Calculated properties

crystal  space group  system  theory  remark  result
reaction CH2C* → CH2* + C* on Si-terminated HfSi(210) (axes b < c < a)  -  -  harmonic transition-state theory on r²SCAN+rVV10//rev-vdW-DF2  the same calculation in rev-vdW-DF2 missed its lab check on barriers; the surface itself rearranges  log10 of the backward rate constant in s⁻¹ (300 °C, per site at unit coverages) 1.4
alpha-quartz silica  P3₂21  Re-for-Si substitution, overall spin moment 1 μB when the defect charge is +2, 2 μB when it is +1  HISS  from an extrapolated curve; such barriers missed their lab check, and real ones can be far lower  classical capture barrier from the configuration-coordinate curves (hole capture at charge +1) 0.08 eV